First-principles data

Within DFT (r2SCAN), Ga2IrO5 [R-3m] is found to have a formation energy of -1.41 eV per atom.
orthorhombic Al2 Mo1 O6 [Pbcm, orthorhombic] was studied in DFT (r2SCAN), where its net magnetic moment equals 0.00 μB per atom.